Relaxed structures from a DFT study of Si on Sb's site at the Al core of the 30° Shockley partial in AlSb (F-43m)

They can include metastable forms and reference structures, such as a clean host or a free molecule. Learned potentials proposed many of the starting structures, and made any amorphous part.

The defect in the dipole's cell (Al288Sb287Si, charge -1), relaxed in r2SCAN:
576
Lattice="23.3494 -21.4254 1.0394 22.1577 21.4254 -0.9375 0 0 17.4789" pbc="T T T"
Sb 13.612 10.255 -0.4
Al 16.156 11.135 -0.262
Al 31.294 11.132 -0.329
Sb 18.734 6.685 -0.211
Sb 26.323 6.658 -0.178
Al 28.848 7.537 -0.238
Al 21.267 7.561 -0.175
Sb 21.233 10.236 -0.19
Sb 28.792 10.215 -0.241
Al 23.761 11.119 -0.185
Sb 16.183 13.816 -0.234
Al 18.723 14.7 -0.156
Al 26.276 14.684 -0.179
Sb 23.879 3.106 -0.091
Al 18.806 4.012 -0.139
Al 26.405 3.979 -0.117
Sb 23.757 13.796 -0.146
Sb 18.79 17.377 -0.063
Sb 26.299 17.362 -0.096
Al 24.004 0.434 0.039
Al 16.574 0.458 0.047
Al 21.328 18.283 -0.036
Sb 14.119 -0.488 0.136
Al 29.28 -3.08 0.25
Al 14.141 -3.171 0.3
Sb 31.912 -7.552 0.421
Sb 34.46 -3.897 0.414
Al 11.684 -6.872 0.501
Al 34.443 -6.598 0.524
Sb 11.712 -4.241 0.508
Sb 9.135 -7.636 0.643
Al 6.644 -3.152 0.773
Al 37.019 -3.056 0.91
Sb 6.697 -0.457 0.933
Al 4.248 0.486 1.045
Sb 44.898 -0.461 1.166
Al 42.396 0.448 1.232
Sb 4.608 3.144 1.32
Sb 37.18 -0.398 1.367
Al 7.176 4.015 1.394
Sb 7.237 6.695 1.495
Al 37.545 4.072 1.61
Sb 37.611 6.735 1.654
Al 9.789 7.555 1.701
Sb 12.441 3.076 1.826
Sb 35.039 3.26 1.779
Al 30.265 3.927 1.826
Al 32.577 7.602 1.789
Sb 32.566 10.268 1.831
Al 12.344 11.18 1.761
Sb 30.102 6.628 1.926
Sb 14.913 6.685 1.868
Sb 17.432 10.248 1.936
Sb 10.437 -0.671 1.998
Al 14.971 4.007 1.953
Sb 22.533 6.67 2.017
Al 25.06 7.547 2.002
Al 17.452 7.57 1.96
Sb 25.017 10.224 1.996
Al 19.967 11.129 1.993
Al 27.537 11.105 1.951
Sb 19.979 13.807 2.032
Sb 27.522 13.779 1.988
Al 22.508 14.697 2.05
Sb 32.716 -0.421 2.075
Sb 20.081 3.115 2.069
Sb 27.705 3.12 2.058
Al 22.608 3.996 2.081
Sb 22.56 17.374 2.142
Al 25.084 18.28 2.118
Sb 25.31 -0.453 2.218
Al 20.241 0.447 2.244
Al 27.822 0.45 2.163
Sb 17.732 -0.45 2.292
Al 12.821 0.448 2.253
Sb 20.396 -18.297 2.395
Al 22.914 -17.39 2.358
Sb 22.989 -14.714 2.441
Al 22.99 -6.685 2.448
Sb 22.931 -4.012 2.374
Al 17.877 -3.123 2.404
Al 25.454 -3.121 2.378
Al 17.96 -13.81 2.505
Al 25.516 -13.82 2.452
Sb 17.973 -11.138 2.533
Sb 25.546 -11.143 2.482
Al 28.078 -10.252 2.529
Al 20.488 -10.249 2.484
Sb 20.47 -7.575 2.465
Sb 28.074 -7.575 2.499
Sb 15.376 -4.034 2.499
Sb 30.567 -3.997 2.475
Al 33.085 -3.033 2.519
Al 15.418 -6.71 2.55
Al 30.606 -6.672 2.58
Al 10.399 -3.286 2.62
Al 35.029 0.732 2.616
Sb 33.166 -11.174 2.689
Al 12.93 -10.298 2.674
Sb 12.92 -7.632 2.711
Sb 35.715 -7.549 2.74
Al 7.874 -6.761 2.842
Sb 7.885 -4.094 2.906
Al 38.265 -6.694 2.98
Al 8.163 0.458 3.002
Sb 38.322 -4.016 3.069
Al 40.884 -3.14 3.17
Sb 3.08 -0.461 3.238
Al 0.586 0.458 3.301
Sb 41.145 -0.47 3.397
Al 38.643 0.403 3.5
Sb 8.501 3.085 3.563
Sb 38.788 3.104 3.744
Al 11.079 3.915 3.944
Sb 11.075 6.619 3.916
Al 36.355 7.6 3.859
Al 33.859 4.16 3.993
Sb 33.821 6.806 3.987
Al 13.611 7.558 4.029
Sb 13.612 10.253 3.972
Al 31.309 11.129 4.034
Sb 31.409 3.111 4.133
Al 28.851 7.54 4.106
Sb 28.801 10.22 4.122
Al 16.154 11.14 4.11
Sb 16.173 13.823 4.141
Sb 16.258 3.115 4.179
Al 18.797 4.001 4.235
Al 26.417 3.989 4.226
Sb 18.728 6.677 4.16
Sb 26.327 6.666 4.186
Al 21.262 7.558 4.194
Sb 21.234 10.235 4.179
Al 23.762 11.121 4.184
Sb 23.768 13.8 4.222
Al 18.715 14.701 4.22
Al 26.291 14.691 4.19
Al 31.533 0.424 4.309
Sb 23.893 3.11 4.27
Sb 18.771 17.378 4.319
Sb 26.342 17.374 4.271
Al 21.307 18.281 4.34
Sb 21.54 -0.452 4.416
Sb 29.027 -0.451 4.401
Al 16.409 0.45 4.445
Al 24.047 0.44 4.392
Sb 24.162 -18.288 4.538
Al 19.132 -17.401 4.595
Al 26.698 -17.383 4.553
Sb 26.779 -14.707 4.641
Al 21.725 -13.823 4.634
Sb 24.258 -7.577 4.642
Sb 19.151 -4.018 4.585
Sb 26.733 -4.017 4.586
Al 21.662 -3.123 4.55
Al 29.259 -3.108 4.625
Sb 13.879 -0.47 4.563
Sb 19.208 -14.721 4.673
Al 29.319 -13.819 4.709
Sb 21.748 -11.145 4.666
Sb 29.359 -11.136 4.728
Al 16.714 -10.259 4.73
Al 24.272 -10.253 4.663
Sb 16.696 -7.588 4.719
Al 19.207 -6.692 4.652
Al 26.788 -6.69 4.669
Al 14.098 -3.141 4.674
Sb 14.21 -11.166 4.827
Al 31.9 -10.243 4.848
Sb 31.917 -7.549 4.788
Sb 34.479 -3.892 4.77
Al 11.624 -6.701 4.877
Al 34.45 -6.596 4.887
Sb 11.59 -4.002 4.892
Sb 9.129 -7.625 5.011
Al 6.709 -3.158 5.138
Sb 6.975 -0.473 5.243
Al 35.11 0.719 5.228
Al 37.062 -3.094 5.259
Al 4.445 0.455 5.377
Sb 44.818 -0.461 5.561
Al 42.318 0.45 5.637
Sb 37.428 -0.47 5.715
Sb 4.637 3.129 5.68
Al 7.194 4.006 5.744
Sb 7.248 6.689 5.852
Al 37.596 4.077 5.955
Sb 37.623 6.74 6.024
Sb 35.109 3.234 6.132
Al 9.795 7.554 6.064
Al 12.344 11.183 6.129
Sb 12.401 3.05 6.219
Sb 14.9 6.667 6.243
Al 32.581 7.617 6.201
Sb 32.564 10.279 6.213
Al 14.949 3.983 6.332
Al 30.161 3.995 6.319
Sb 30.089 6.674 6.303
Al 17.443 7.559 6.33
Sb 17.428 10.239 6.303
Al 27.538 11.096 6.318
Sb 20.091 3.116 6.434
Sb 27.65 3.108 6.435
Al 22.618 3.996 6.445
Sb 22.535 6.67 6.384
Al 25.061 7.547 6.37
Sb 25.017 10.222 6.364
Al 19.966 11.123 6.361
Sb 19.983 13.801 6.397
Sb 27.518 13.77 6.362
Al 22.512 14.695 6.415
Sb 32.956 -0.388 6.467
Sb 22.568 17.373 6.501
Al 25.092 18.284 6.473
Sb 17.763 -0.454 6.593
Sb 25.275 -0.459 6.609
Al 20.265 0.447 6.576
Al 27.78 0.436 6.574
Al 22.901 -17.389 6.732
Sb 20.377 -18.295 6.768
Sb 22.983 -14.712 6.812
Al 25.509 -13.813 6.824
Sb 20.468 -7.575 6.842
Al 22.988 -6.688 6.822
Sb 15.38 -4.039 6.84
Sb 22.926 -4.015 6.751
Sb 30.59 -3.982 6.841
Al 17.88 -3.127 6.758
Al 25.448 -3.127 6.752
Al 12.666 0.429 6.805
Al 17.971 -13.806 6.873
Sb 17.976 -11.134 6.908
Sb 25.546 -11.136 6.852
Al 20.491 -10.248 6.857
Al 28.08 -10.247 6.902
Sb 28.082 -7.568 6.869
Al 15.424 -6.714 6.905
Al 30.618 -6.663 6.947
Al 33.123 -3.032 6.885
Al 12.932 -10.299 7.01
Sb 12.923 -7.635 7.005
Sb 33.167 -11.175 7.057
Sb 35.71 -7.546 7.111
Al 7.869 -6.773 7.221
Al 10.373 -3.282 7.195
Sb 7.863 -4.11 7.313
Al 38.258 -6.691 7.362
Sb 38.304 -4.011 7.468
Sb 3.124 -0.455 7.531
Al 40.864 -3.131 7.553
Al 0.624 0.459 7.617
Al 8.003 0.486 7.558
Sb 10.37 -0.664 7.81
Sb 41.056 -0.455 7.821
Al 38.547 0.474 7.964
Sb 8.463 3.115 7.954
Sb 38.781 3.149 8.136
Al 36.357 7.609 8.229
Al 11.056 3.93 8.326
Al 33.865 4.05 8.349
Sb 11.066 6.63 8.289
Sb 13.611 10.256 8.34
Sb 33.849 6.724 8.355
Al 13.606 7.561 8.399
Al 31.296 11.129 8.411
Sb 16.282 3.116 8.545
Sb 31.387 3.134 8.534
Sb 18.735 6.684 8.528
Al 28.834 7.541 8.502
Sb 21.234 10.236 8.55
Sb 28.792 10.216 8.498
Al 16.156 11.135 8.478
Sb 16.183 13.816 8.506
Al 31.611 0.474 8.614
Sb 23.878 3.105 8.648
Al 18.81 4.012 8.6
Al 26.398 3.99 8.621
Sb 26.315 6.664 8.561
Al 21.268 7.561 8.564
Al 23.762 11.117 8.555
Sb 23.757 13.795 8.594
Al 18.723 14.7 8.584
Al 26.278 14.68 8.561
Sb 26.3 17.359 8.644
Sb 29.1 -0.447 8.744
Sb 18.79 17.376 8.677
Al 21.329 18.283 8.704
Sb 21.493 -0.451 8.798
Al 24.008 0.434 8.779
Al 16.575 0.458 8.787
Sb 24.171 -18.289 8.898
Al 26.707 -17.387 8.908
Al 21.648 -3.122 8.922
Sb 14.119 -0.488 8.875
Al 19.138 -17.395 8.977
Sb 19.208 -14.716 9.047
Sb 26.783 -14.71 9.001
Al 21.725 -13.821 9.007
Sb 21.752 -11.144 9.037
Al 24.275 -10.251 9.035
Sb 24.265 -7.575 9.012
Al 19.194 -6.689 9.025
Al 26.794 -6.685 9.038
Sb 19.133 -4.013 8.957
Sb 26.743 -4.011 8.955
Al 14.141 -3.171 9.039
Al 29.274 -3.111 8.991
Al 29.324 -13.831 9.072
Sb 29.359 -11.146 9.096
Al 16.703 -10.258 9.101
Sb 16.679 -7.583 9.093
Sb 14.188 -11.143 9.198
Al 31.898 -10.249 9.217
Sb 31.911 -7.555 9.161
Al 11.684 -6.873 9.24
Sb 11.712 -4.241 9.248
Sb 34.463 -3.904 9.155
Al 34.444 -6.605 9.263
Sb 9.135 -7.638 9.382
Al 6.644 -3.153 9.512
Al 37.023 -3.06 9.65
Sb 6.697 -0.458 9.672
Al 4.248 0.486 9.785
Sb 44.898 -0.461 9.906
Al 42.397 0.448 9.973
Sb 37.189 -0.402 10.106
Sb 4.607 3.144 10.059
Al 7.176 4.014 10.134
Sb 7.237 6.695 10.235
Al 37.57 4.075 10.358
Sb 37.614 6.738 10.398
Al 9.789 7.554 10.441
Al 12.344 11.181 10.501
Sb 12.442 3.075 10.565
Sb 35.065 3.259 10.554
Sb 14.913 6.685 10.607
Al 32.588 7.606 10.552
Sb 32.567 10.27 10.573
Sb 10.437 -0.671 10.737
Al 14.971 4.007 10.692
Sb 30.095 6.669 10.682
Al 17.452 7.57 10.699
Sb 17.432 10.247 10.675
Sb 25.017 10.224 10.737
Al 19.968 11.129 10.732
Al 27.539 11.099 10.697
Sb 27.523 13.775 10.729
Sb 20.084 3.116 10.809
Sb 27.659 3.106 10.813
Al 22.612 3.996 10.826
Al 30.172 3.991 10.765
Sb 22.533 6.669 10.758
Al 25.058 7.548 10.75
Sb 19.979 13.806 10.771
Al 22.509 14.696 10.789
Sb 32.737 -0.447 10.861
Al 27.823 0.435 10.926
Sb 22.56 17.373 10.882
Al 25.084 18.279 10.856
Sb 25.307 -0.456 10.96
Sb 17.733 -0.449 11.031
Al 12.821 0.448 10.993
Al 20.242 0.447 10.984
Sb 20.394 -18.297 11.138
Al 22.913 -17.391 11.099
Sb 22.93 -4.013 11.115
Al 17.878 -3.123 11.143
Al 25.454 -3.125 11.12
Sb 22.988 -14.714 11.181
Al 17.965 -13.809 11.247
Al 25.515 -13.822 11.192
Sb 25.545 -11.144 11.222
Al 20.489 -10.249 11.224
Sb 20.47 -7.575 11.206
Sb 28.072 -7.578 11.239
Al 22.99 -6.686 11.188
Sb 15.377 -4.033 11.239
Sb 30.565 -4.004 11.22
Sb 17.974 -11.137 11.274
Al 28.077 -10.255 11.27
Al 15.418 -6.71 11.29
Al 30.605 -6.679 11.321
Al 33.091 -3.065 11.271
Sb 33.166 -11.174 11.429
Al 12.932 -10.296 11.417
Al 10.399 -3.287 11.36
Al 35.051 0.722 11.367
Sb 12.92 -7.631 11.451
Sb 35.714 -7.548 11.483
Al 7.875 -6.763 11.582
Sb 7.885 -4.096 11.645
Al 38.265 -6.695 11.721
Al 8.163 0.458 11.741
Sb 38.322 -4.017 11.812
Al 40.884 -3.14 11.91
Sb 3.081 -0.462 11.977
Al 0.587 0.458 12.041
Sb 41.146 -0.471 12.138
Al 38.645 0.403 12.244
Sb 8.501 3.085 12.302
Sb 38.788 3.103 12.5
Al 36.355 7.599 12.606
Al 11.079 3.915 12.682
Sb 11.075 6.619 12.656
Sb 33.821 6.805 12.747
Sb 13.612 10.253 12.711
Al 33.862 4.158 12.764
Al 13.611 7.558 12.768
Al 16.153 11.14 12.849
Al 31.309 11.128 12.781
Sb 16.258 3.114 12.918
Sb 18.728 6.676 12.9
Sb 26.327 6.664 12.931
Al 28.851 7.538 12.89
Al 21.262 7.558 12.936
Sb 21.234 10.235 12.919
Sb 28.802 10.218 12.871
Al 23.762 11.12 12.926
Sb 16.173 13.823 12.881
Al 26.291 14.691 12.929
Sb 23.891 3.11 13.019
Sb 31.413 3.116 12.957
Al 18.797 4.001 12.975
Al 26.415 3.989 13.009
Sb 23.768 13.8 12.962
Al 18.714 14.701 12.959
Sb 26.342 17.374 13.01
Al 24.047 0.439 13.138
Al 31.532 0.425 13.081
Sb 18.771 17.378 13.059
Al 21.307 18.281 13.079
Sb 21.54 -0.452 13.156
Sb 29.026 -0.451 13.16
Al 16.409 0.45 13.184
Sb 24.163 -18.289 13.278
Al 19.131 -17.402 13.34
Al 26.698 -17.383 13.292
Sb 19.151 -4.019 13.325
Sb 26.733 -4.018 13.328
Al 21.662 -3.123 13.291
Sb 13.879 -0.47 13.302
Sb 19.208 -14.721 13.415
Sb 26.779 -14.707 13.38
Al 21.724 -13.823 13.375
Al 29.318 -13.819 13.449
Sb 21.747 -11.145 13.406
Al 24.271 -10.253 13.403
Sb 24.258 -7.578 13.382
Al 19.207 -6.692 13.393
Al 26.787 -6.69 13.41
Al 14.098 -3.141 13.413
Al 29.259 -3.109 13.371
Sb 29.359 -11.136 13.468
Al 16.714 -10.26 13.471
Sb 16.696 -7.588 13.459
Sb 31.916 -7.549 13.531
Sb 34.477 -3.892 13.526
Sb 14.21 -11.167 13.569
Al 31.899 -10.243 13.589
Al 11.624 -6.702 13.619
Al 34.449 -6.596 13.632
Sb 11.59 -4.002 13.632
Sb 9.129 -7.626 13.752
Al 6.709 -3.158 13.877
Al 37.061 -3.089 14
Sb 6.975 -0.473 13.982
Al 35.096 0.734 13.983
Al 4.446 0.455 14.116
Sb 44.818 -0.461 14.301
Al 42.318 0.45 14.379
Sb 4.638 3.129 14.419
Sb 37.417 -0.464 14.454
Al 7.194 4.006 14.483
Sb 7.248 6.689 14.592
Al 37.569 4.072 14.706
Sb 37.619 6.735 14.769
Al 9.795 7.555 14.803
Sb 35.081 3.237 14.916
Al 12.344 11.183 14.87
Sb 12.4 3.05 14.958
Sb 14.9 6.667 14.982
Al 32.569 7.611 14.965
Sb 17.428 10.239 15.042
Sb 32.563 10.275 14.957
Al 14.948 3.983 15.071
Sb 30.096 6.628 15.06
Sb 22.535 6.67 15.125
Al 25.062 7.546 15.118
Al 17.442 7.559 15.069
Sb 25.016 10.221 15.105
Al 19.965 11.123 15.101
Al 27.537 11.1 15.064
Sb 19.983 13.801 15.136
Sb 27.517 13.774 15.103
Sb 32.95 -0.356 15.244
Sb 20.087 3.116 15.175
Sb 27.689 3.117 15.191
Al 22.613 3.995 15.191
Al 22.511 14.695 15.154
Sb 22.568 17.373 15.24
Al 25.092 18.285 15.211
Sb 17.761 -0.455 15.333
Al 20.263 0.446 15.316
Al 27.778 0.448 15.337
Al 30.252 3.929 15.257
Sb 25.276 -0.459 15.351
Sb 20.379 -18.295 15.51
Al 22.902 -17.389 15.472
Sb 22.926 -4.015 15.491
Al 17.879 -3.128 15.498
Al 25.448 -3.125 15.495
Al 12.666 0.43 15.545
Sb 22.983 -14.712 15.553
Al 17.966 -13.809 15.615
Al 25.51 -13.812 15.563
Sb 17.974 -11.137 15.648
Sb 25.547 -11.135 15.592
Al 20.489 -10.249 15.597
Al 28.08 -10.244 15.642
Sb 20.467 -7.576 15.582
Sb 28.083 -7.565 15.609
Al 15.423 -6.715 15.645
Al 22.987 -6.687 15.562
Sb 15.379 -4.04 15.58
Sb 30.592 -3.976 15.584
Al 33.117 -3.002 15.632
Sb 12.922 -7.637 15.746
Al 30.618 -6.657 15.688
Sb 33.168 -11.174 15.797
Al 12.929 -10.301 15.753
Sb 35.71 -7.546 15.854
Al 10.373 -3.281 15.934
Al 7.868 -6.772 15.961
Al 38.258 -6.689 16.102
Sb 7.864 -4.109 16.052
Sb 38.303 -4.009 16.208
Al 40.863 -3.13 16.293
Sb 3.125 -0.454 16.27
Al 8.003 0.487 16.297
Al 0.625 0.459 16.356
Sb 10.37 -0.663 16.55
Sb 41.052 -0.454 16.561
Al 38.541 0.475 16.704
Sb 8.463 3.116 16.693
Sb 38.777 3.149 16.877
Sb 11.066 6.63 17.029
Al 36.332 7.591 16.969
Al 11.056 3.93 17.065
Al 33.666 3.98 17.102
Sb 33.838 6.677 17.095
Al 13.606 7.561 17.139
Al 31.596 0.694 17.341
Sb 16.279 3.115 17.284
Si 31.392 3.134 17.273
Sb 21.49 -0.453 17.538
Sb 29.136 -0.419 17.483
Sb 24.172 -18.289 17.637
Al 26.708 -17.386 17.647
Al 19.134 -17.395 17.716
Sb 26.783 -14.709 17.74
Al 21.725 -13.82 17.747
Sb 19.132 -4.016 17.696
Sb 26.752 -4.001 17.694
Al 21.646 -3.123 17.662
Sb 19.208 -14.716 17.787
Al 29.325 -13.829 17.811
Sb 21.753 -11.142 17.776
Sb 29.36 -11.144 17.835
Al 16.696 -10.264 17.841
Al 24.276 -10.248 17.774
Sb 16.676 -7.588 17.832
Sb 24.268 -7.571 17.751
Al 19.191 -6.691 17.764
Al 26.797 -6.676 17.778
Sb 14.183 -11.156 17.937
Al 31.899 -10.246 17.956
